Task: estimate the r2SCAN meta-GGA result for CuTi2O2(PO4)2 (space group P21/c).
Answer: Cu RMS displacement per axis at 0 K 0.043 Å, Ti RMS displacement per axis at 0 K 0.039 Å, P RMS displacement per axis at 0 K 0.038 Å and O RMS displacement per axis at 0 K 0.058 Å

Task: estimate the r2SCAN+U result for kieserite-type MnSeO<sub>4</sub>·H<sub>2</sub>O.
Answer: gravimetric heat capacity at constant volume (298 K) 0.657 J g⁻¹ K⁻¹

Q: What does HSE06 with spin–orbit coupling give for holes in the valence band of indium metaphosphate (space group Cc) (remark: The holes are so heavy that they may hop rather than move in bands, which the calculation assumes)?
A: The thermopower S with 1e+18 carriers/cm³ at 900 K is 831 μV K⁻¹, the thermopower S with 1e+19 carriers/cm³ at 900 K is 633 μV K⁻¹, the thermopower S with 1e+20 carriers/cm³ at 900 K is 435 μV K⁻¹ and the thermopower S with 1e+21 carriers/cm³ at 900 K is 237 μV K⁻¹.

Task: estimate the r2SCAN+rVV10 and r2SCAN result for Mg<sub>4</sub>Te<sub>3</sub>Se (space group R3m).
Answer: main Raman peak position 282 cm-1, integrated intensity of the strongest Raman line as a percentage of the total 27, absolute Raman efficiency of the dominant peak 33 ×10⁻⁹ per cm per sr, total Raman scattering efficiency 120 ×10⁻⁹ per cm per sr and average electronic contribution to the dielectric constant 4.83